a-InGaZnO₄ at a low density of 4.75 g/cm³, Zn atom (bonded to 4 O; 2.40 Å from the defect) at interstitial H (charge -1; as a hydroxyl; nearest metals Zn at 2.4 Å, Zn at 2.4 Å, Zn at 2.5 Å, Zn at 2.5 Å and Ga at 2.6 Å) by r2SCAN (remark: such values missed their lab check; a learned potential made the glass; it may ionize in a larger cell; metals trap two of the electrons, and in HSE06 such forms are almost never as stable as charge +1) => ⁶⁷Zn quadrupole coupling C_Q (eQV_zz/h) 38.6 MHz, EFG asymmetry parameter η 0.87
amorphous In-Zn oxide (In:Zn = 1:3), Zn atom (bonded to 4 O; 3.87 Å from the defect) at an O vacancy holding two H (charge +2; as one H on metal and a hydroxyl; the missing O was bonded to 3 In and 1 Zn; nearest metals Zn at 2.1 Å, In at 2.1 Å, In at 2.2 Å, In at 2.7 Å and Zn at 2.8 Å) by r2SCAN (remark: such values missed their lab check; a learned potential made the glass) => ⁶⁷Zn quadrupole coupling C_Q (eQV_zz/h) -18.3 MHz, EFG asymmetry parameter η 0.77
In-Zn-O in the amorphous phase (In:Zn at. ratio 1:1), Zn atom (bonded to 4 O; 3.18 Å from the defect) at an O vacancy holding one H (charge +1; as H on metal; the missing O was bonded to 3 In and 1 Zn; nearest metals Zn at 2.0 Å, In at 2.2 Å, In at 2.2 Å, In at 2.7 Å and Zn at 3.3 Å) by r2SCAN (remark: such values missed their lab check; a learned potential made the glass) => ⁶⁷Zn quadrupole coupling C_Q (eQV_zz/h) -16.8 MHz, EFG asymmetry parameter η 0.51
Ga-Zn-O in the amorphous phase (Ga:Zn at. ratio 1:5), Zn atom (bonded to 3 O and 1 H; to 4 O without the defect; 1.79 Å from the defect) at an O vacancy holding one H (charge +1; as H on metal; the missing O was bonded to 1 Ga and 2 Zn; nearest metals Ga at 1.9 Å, Zn at 2.0 Å, Zn at 2.6 Å, Zn at 2.8 Å and Zn at 2.9 Å) by HSE06 on r2SCAN geometries (remark: such values missed their lab check; a learned potential made the glass; includes a lasting rearrangement of the glass) => ⁶⁷Zn quadrupole coupling C_Q (eQV_zz/h) 22.4 MHz
amorphous phase of In-Ga-Zn-O with 1:1:2 cation stoichiometry, Zn atom (bonded to 4 O; 3.88 Å from the defect) at an O vacancy (charge +2; the missing O was bonded to 1 In and 2 Ga; nearest metals In at 2.2 Å, Ga at 3.0 Å, Ga at 3.0 Å, Zn at 3.1 Å and Ga at 3.4 Å) by HSE06 on r2SCAN geometries (remark: such values missed their lab check; a learned potential made the glass) => ⁶⁷Zn quadrupole coupling C_Q (eQV_zz/h) -26.2 MHz
amorphous phase of In-Ga-Zn-O with 5:1:6 cation stoichiometry, Zn atom (bonded to 4 O at 1.97 to 2.05 Å), quenched sample no. 2, free of defects by r2SCAN with semicore states (remark: such values missed their lab check; a learned potential made the glass) => ⁶⁷Zn quadrupole coupling C_Q (eQV_zz/h) 17.7 MHz
amorphous phase of In-Ga-Zn-O with 4:2:3 cation stoichiometry, Zn atom (bonded to 4 O at 1.93 to 2.01 Å), quenched sample no. 2, free of defects by HSE06 on r2SCAN geometries (remark: such values missed their lab check; a learned potential made the glass) => ⁶⁷Zn quadrupole coupling C_Q (eQV_zz/h) -18.7 MHz